Q: What does r2SCAN give for ScFeNiAl (F-43m, #216)?
A: The scandium 3d occupation number per atom is 2.0, the band center ε_3d − E_F of occupied Sc states is -2.20 eV, the iron 3d occupation number per atom is 6.9, the band center ε_3d − E_F of occupied Fe states is -2.05 eV, the nickel 3d occupation number per atom is 8.9 and the band center ε_3d − E_F of occupied Ni states is -2.08 eV.

Task: estimate the r2SCAN result for GaTi4N3 (P63/mmc, #194).
Answer: density of states at the Fermi energy 0.17 per eV per atom

Task: estimate the r2SCAN result for Sr3Ag2Au3 (Cmcm, #63).
Answer: reflectivity at 450 nm 55 %, reflectivity at 550 nm 63 %, reflectivity at 633 nm 57 % and reflectivity at 650 nm 56 %

Q: What does r2SCAN give for Mg8ZnN6 (P63/mcm)?
A: The electric field gradient V_zz at Zn is 20.4 ×10²¹ V/m², the asymmetry parameter of the electric field gradient at Zn is 0.00, the absolute value of the nuclear quadrupole coupling constant of zinc is 60.1 MHz and the highest zero-field quadrupole resonance frequency of the Zn nuclei is 18.0 MHz.

Task: estimate the r2SCAN result for Ta2Mn3Ge (P63/mmc, #194).
Answer: interband imaginary permittivity ε″ at 0.5 eV 72, interband imaginary permittivity ε″ at 0.75 eV 58, interband imaginary permittivity ε″ at 1 eV 52, interband imaginary permittivity ε″ at 1.25 eV 54, interband imaginary permittivity ε″ at 1.5 eV 31 and interband imaginary permittivity ε″ at 2 eV 25

Q: What does r²SCAN+rVV10 give for HgAsP (P-1, #2)?
A: The reflection dip wavelength λ_dip is 720 nm and the R_min at the reflectivity dip is 37 %.

Task: estimate the HSE06 result for BaAgF6 (P-1).
Answer: computed band gap E_g 2.18 eV

Q: What does r²SCAN+rVV10 give for C24H24N10O2Pd (P-1, #2)?
A: The ΔE_f is -0.09 eV atom⁻¹.

Task: estimate the r2SCAN result for Ag6In3Ga2 (P-1).
Answer: density of states at the Fermi energy 0.27 per eV per atom

Q: What does r2SCAN give for BaMg5Au3 (Cmcm)?
A: The width of the hyperbolic region is 0.00 eV and the average interband ε₂ between 800 and 2500 nm is 38.

Task: estimate the r2SCAN result for Li3Al2RhO6 (C2/m, #12).
Answer: ΔE_f -2.46 eV atom⁻¹

Task: estimate the r2SCAN result for La6Rh2N (P21/c, #14).
Answer: density of states at the Fermi energy 0.88 per eV per atom

Q: What does HSE06 give for GdCl3·6H2O (P2/c, #13)?
A: The computed lowest direct bandgap is 7.00 eV.

Q: What does HSE06 give for TlSrUBr6 (P-31c)?
A: The computed band gap E_g is 3.02 eV.

Q: What does r2SCAN give for In2Ga4Bi (P2/m, #10)?
A: The nearest-neighbour Ga–Ga distance is 2.78 Å, the nearest-neighbour Ga–Bi distance is 3.06 Å and the nearest-neighbour In–Ga distance is 3.06 Å.

Task: estimate the HSE06 result for Ga2Cr4O9 (P-3c1).
Answer: max. abs. magnetic moment per Cr atom (within atomic spheres) 2.46 μB